Calculated properties

Calculations on Y$_5$AsS$_4$ [Immm, No. 71] with DFT-r2SCAN yield a ρ$_{calc}$ of 4.93 g/cm3, a decomposition energy ΔE$_d$ (compound minus competing phases) of 3 meV atom⁻¹, a cohesive energy per atom of 5.71 eV/atom and a DOS at the Fermi level of 0.42 per eV per atom.